Calculated properties

We ran PBEsol+D3(BJ) on ordered Ba2.5Sr0.5BPO3 [P-6m2] (remark: doubtful: it includes the strain energy of another functional's geometry) and found that its ΔE_mix vs. P63/mmc Sr3BPO3 and P63/mmc Ba3BPO3 is -0.950 meV atom⁻¹.

We ran HISS on BaSr2BPO3 [P63mc] (remark: doubtful: it includes the strain energy of another functional's geometry) and found that its ΔE_mix vs. P63/mmc Sr3BPO3 and P63/mmc Ba3BPO3 is -3.856 meV atom⁻¹.